First-principles data

α-cristobalite SiO2(101) with 4.9 single silanols per nm², band of the antisymmetric deformation of CH3 bonded to Si (6 modes per cell) at the reacting site before the step O-SiMe3* + SiH2Cl2 → O-SiH2Cl* + SiMe3Cl (earlier: SiMe3(NMe2) binds at O-H and loses NMe2 as HNMe2), 1.6 nm² cell; DFT-PBEsol (remark: not checked against measurements; rough, from few k-points); integrated IR absorption intensity per cell, summed over both in-plane polarisations 6.0 km/mol
H/Si(001)-(2×1), band of the rock of SiH2 bonded to two Si (one mode per cell) at the reacting site before the step H* + H* → H2(g) (with both atoms from the first of two neighbouring top atoms that aren't dimerised (SiH-H and SiH-H); each site atom also has an outer H), 2.4 nm² per periodic cell; r2SCAN+rVV10 (remark: not checked against measurements; less sure, as it couples to atoms that were held); out-of-plane IR intensity per cell 0.0 km/mol